Compound  Space group  Case  Functional  Remark  Result  measured
aluminum oxide Al₂O₃  R3m, no. 160  (112̄0) face, 4.5 Å thick layer  AM05  doubtful: it includes the strain energy of another functional's geometry  E_surf 1.83 J m-2  Al2O3 (phase not stated): mean surface energy = 0.905 J/m² (face)
Cu  Fm-3m  Li substituting for Cu, 1 in 27  LDA (VWN)  doubtful: the k-mesh, or the interpolation on it, may be too coarse  mean density of states in a window of roughly ±0.4 eV centred on EF 0.300 states/eV per atom  -
Hf-V-Zn compound HfVZn₆  P4/mmm, no. 123  -  LDA  -  mean density of states in a window of roughly ±0.4 eV centred on EF 0.557 states/eV per atom  -
(001) Na₃HF₂ surface  C2/m, no. 12  6.3 Å thick layer  LDA  -  EA 1.04 eV  -
CoCu  P-6m2  neutral Cu vacancy, 36-atom cell, Cu-rich  PET-OMat-S (machine-learned potential)  -  formation energy E_f 1.07 eV  -
Cd₂AsCl  R3m, no. 160  -  PET-OMat-S (machine-learned potential)  -  softest optical mode frequency at q = 0 (negative if unstable) 26.35 1/cm  -
Cs₂HI  P4/mbm, no. 127  -  PET-MAD-S 1.6+D3(BJ) (machine-learned potential)  -  elastic modulus C44 7.12 GPa; Γ-point frequency of the computational cell's topmost phonon branch 607.1 1/cm  -
CSi₃  R3m, no. 160  In-for-Si substitution (In_Si) (next to 3 C), 1 out of 21  PBE+D3  doubtful: it includes the strain energy of another functional's geometry  energy of substitution -0.48 eV  -
Ga2AlPAs2  P3m1  Se substituting for As (next to 4 Ga), 1 in 8  PBE  doubtful  energy of substitution 0.30 eV  -
ordered InSe₀.₅S₀.₅  -  Sb-for-Se substitution (Sb_Se) in a sheet, 1 out of 8  r2SCAN  doubtful  EA 5.59 eV  -
ordered BeSe₀.₂₅S₀.₇₅  P4̄3m, no. 215  -  PW91  doubtful: it includes the strain energy of another functional's geometry  alloy formation enthalpy from the F4̄3m parent compounds BeSe and BeS 12.32 meV/atom  -
3R-MoSSe  R3m, no. 160  two-dimensional crystal, 3 layers thick  LDA  doubtful  EA 3.88 eV  -